Computed values

Within r²SCAN, Cu6As (R-3m) is found to have an avg. Bader charge (Cu) of 0.07 e and an avg. Bader charge (As) of -0.44 e. Hf5MnSb2 (I4/mcm) was studied in r²SCAN, where its avg. Bader charge (Hf) equals 1.00 e, its avg. Bader charge (Mn) equals -1.58 e and its avg. Bader charge (Sb) equals -1.70 e.